Calculated properties

| formula | symmetry | theory | r2SCAN+U frequency of the lowest cell-doubling zone-boundary phonon (imaginary modes listed as negative) [cm^-1] | ω_max(Γ) (r2SCAN+U, no LO-TO splitting) [cm^-1] | largest imaginary phonon frequency (r2SCAN+U, reported as negative, 0 if none) [cm^-1] | lowest ω_opt(Γ) (r2SCAN+U, < 0 if imaginary) [cm^-1] | maximum phonon frequency ω_max calculated with r²SCAN+U [cm^-1] |
|---|---|---|---|---|---|---|---|
| tetragonal BaLa4Cu4FeO13 | P4/m | r²SCAN+U, harmonic | -482 | 660 | -482 | 53 | 707 |